Simulation summary

DFT (LDA) gives Ca2O6SnTa (P4/mmm, #123) a volume per atom of 12.7 Å³/atom.